| formula | method | remark | valence offset (film less substrate) [eV] | conduction offset (film less substrate) [eV] |
|---|---|---|---|---|
| cubic LiF(100) grown on tetragonal Ba2SnO4(001) | r2SCAN+rVV10 with HSE06 band edges | - | -3.34 | 4.08 |
| trigonal Ba3MgNb2O9(0001) grown on rhombohedral Al4C3(0001) | r2SCAN+rVV10 with HSE06 band edges | - | -2.26 | -0.143 |
| Fm-3m PbF2(110) on P42/mnm MnF2(100) | r2SCAN+rVV10 with HSE06 band edges | - | -1.04 | -0.429 |
| rhombohedral CdCl2(0001) grown on hexagonal BN(0001) | r2SCAN+rVV10 with HSE06 band edges | - | -2.07 | -2.73 |
| cubic KF(100) grown on hexagonal BN(0001) | r2SCAN+rVV10 with HSE06 band edges | - | -1.04 | 1.84 |
| rhombohedral CaSnO3(0001) grown on cubic PbTe(111) | r2SCAN+rVV10 with HSE06 band edges | - | -2.73 | 1.69 |
| Fm-3m NaF(100) on I-42d AgGaSe2(110) | r2SCAN+rVV10 with HSE06 band edges | - | -3.85 | 3.60 |
| hexagonal BeO(10-10) grown on cubic LiI(100) | r2SCAN+rVV10 with HSE06 band edges | - | -2.82 | 1.81 |
| cubic ZnS(100) grown on tetragonal TmOI(001) | r2SCAN+rVV10 with HSE06 band edges | 4f levels left out | 0.842 | 0.233 |
| tetragonal ZnF2(100) grown on cubic BaS(100), lattice match 2 | r2SCAN+rVV10 with HSE06 band edges | - | -3.41 | -0.318 |
| orthorhombic Sr2Sn(100) grown on orthorhombic SrCaSn(100), lattice match 2 | r2SCAN+rVV10 with HSE06 band edges | - | 0.156 | 0.0648 |
| cubic SrCl2(110) grown on tetragonal HfO2(100), lattice match 2 | r2SCAN+rVV10 with HSE06 band edges | - | -0.413 | -0.0706 |
| rhombohedral Al2O3(01-12) grown on orthorhombic Ge2ON2(010) | r2SCAN+rVV10 with HSE06 band edges | - | -0.951 | 2.79 |
| rhombohedral AlF3(01-12) grown on orthorhombic ZrO2(110) | r2SCAN+rVV10 with HSE06 band edges | - | -4.58 | 0.663 |
| monoclinic MgMoO4(110) grown on rhombohedral InSe(0001) | r2SCAN+rVV10 with HSE06 band edges | - | -2.19 | 1.80 |
| cubic KF(100) grown on cubic Si(100) | r2SCAN+rVV10 with HSE06 band edges | - | -6.45 | 0.839 |